Y_Sr in SrSc₂O₄ in Cmcm (1 in 6) was studied in HSE06, where its substitution energy equals -0.3 eV.

Sb_Sn (next to 4 Ag, 2 Cu and 8 Ni) in Ni₈AgCu₃Sn₄ in P4/mmm (1 in 8) was studied in PET-OMat-S (machine-learned potential), where its substitution energy equals 0.2 eV.

La_Ca in CaIn₂Ge₂ in P-3m1 (1 in 6) was studied in WC (remark: doubtful: it includes the strain energy of another functional's geometry), where its substitution energy equals -0.3 eV.

Sc_Ti in TiIrRhIn in I-4m2 (1 in 8) was studied in HSE06, where its substitution energy equals -0.4 eV.

Within LDA, Te_I (site 2 of 2) in InSnI₃ in Cmcm (1 in 18) (remark: doubtful: it includes the strain energy of another functional's geometry) is found to have a substitution energy of 1.5 eV.

Within optB86b-vdW, Tl_Ge in PdGeS in Pca2₁ (1 in 8) (remark: doubtful: it includes the strain energy of another functional's geometry) is found to have a substitution energy of 1.5 eV.

Within HSE06, Sb substituting for Si in Hf5Si3 in P63/mcm (1 in 12) is found to have a substitution energy of 0.8 eV.

Ga substituting for In (site 1 of 3) in CoIn6 in P4/mmm (1 in 24) was studied in r²SCAN, where its substitution energy equals 0.2 eV.

Nb substituting for Zn in orthorhombic ZnGeN2 in Pna21 (1 in 8) was studied in PBEsol, where its substitution energy equals 2.7 eV.

Si_Ga in Na₃GaI₄ in I4/mmm (1 in 4) was studied in HSE06 (remark: doubtful), where its substitution energy equals 3.2 eV.

Within MACE-MPA-0 (machine-learned potential), Mg_Cu (site 1 of 2) in luzonite (Cu₃AsS₄) (1 in 15) is found to have a substitution energy of -1.7 eV.

Pt_Rh in TaRhCu₄ in F-43m (1 in 4) was studied in r2SCAN+rVV10, where its substitution energy equals -0.4 eV.

Mn_Co (site 1 of 3) in FeCo₃B₄ in Pm (1 in 12) was studied in SevenNet-l3i5 (machine-learned potential), where its substitution energy equals 0.1 eV.

Li_Sn in Ruddlesden-Popper Ba₂SnO₄ in I4/mmm (1 in 5) was studied in r2SCAN+D3(BJ)-ATM, where its substitution energy equals 5.9 eV.

Within PET-OMat-S (machine-learned potential), N_Se (4-fold site) in CsYZnSe₃ in Cmcm (1 in 18) is found to have a substitution energy of 2.5 eV.

Within HSE06, Hg_Zn in ZnSn₂ in Fm-3m (1 in 8) is found to have a substitution energy of 0.2 eV.

Within PBEsol, Ta_Ag (5-fold site) in Ag₆SiSO₈ in I4₁/amd (1 in 12) is found to have a substitution energy of -2.3 eV.

P_N in TiWN in I4₁md (1 in 10) was studied in r²SCAN, where its substitution energy equals 3.5 eV.

Fe_Ge (3-fold site) in ZrGe₂N₄ in R3m (1 in 8) was studied in HSE06 (remark: doubtful: it includes the strain energy of another functional's geometry), where its substitution energy equals 1.5 eV.

Cd_Zn in CaZnAl in C2/m (1 in 12) was studied in r²SCAN, where its substitution energy equals 0.1 eV.

Within PBEsol, Ca_Mg in Mg₂TiIn₃S₈ in R-3m (1 in 4) is found to have a substitution energy of -0.8 eV.

Fe_Al in τ-MnAl in P4/mmm (1 in 16) was studied in HSE06 (remark: doubtful: it includes the strain energy of another functional's geometry), where its substitution energy equals 0.4 eV.

Within PET-OMat-S (machine-learned potential), In_Mo (next to 1 S, 2 Se and 3 Te) in Mo₃S₂SeTe₃ in Cm (1 in 15) (remark: doubtful: it includes the strain energy of another functional's geometry) is found to have a substitution energy of 3.3 eV.

Sn_Zn (8-fold site) in BaMg₆Zn₄ in P-6m2 (1 in 12) was studied in OFR2 (remark: doubtful: it includes the strain energy of another functional's geometry), where its substitution energy equals -0.6 eV.

Within MS1, Sb_Se in stannite Cu₂CdGeSe₄ in I-42m (1 in 16) (remark: doubtful: it includes the strain energy of another functional's geometry) is found to have a substitution energy of 1.2 eV.

Within r²SCAN, Mg substituting for In in HfPd2In in P4/mmm (under +1.6% of biaxial strain in the (001) plane (on the ordered crystal's own axes), 1 in 8) is found to have a substitution energy of -0.2 eV.

Within r²SCAN, Ru_Rh in MgRh₂Pt in P4/mmm (1 in 16) is found to have a substitution energy of 0.8 eV.

Within rSCAN, Y_V in zircon ScVO₄ (1 in 6) (remark: doubtful: it includes the strain energy of another functional's geometry) is found to have a substitution energy of 3.0 eV.

Within r²SCAN, Se_Br in RbBrCl₂ in P6₃/mmc (1 in 8) is found to have a substitution energy of 1.3 eV.

Within r2SCAN+rVV10, Se_O in CdI2-type NiO₂ (1 in 18) is found to have a substitution energy of 1.5 eV.

Within r2SCAN+D3(BJ)-ATM+SOC, Ga_Al (13-fold site) in Ti₆Ir₇Al₁₆ in Fm-3m (1 in 16) is found to have a substitution energy of 0.7 eV.

Si_As in Co₂AsO₄Cl in P2₁/m (1 in 4) was studied in r2SCAN+rVV10, where its substitution energy equals -3.9 eV.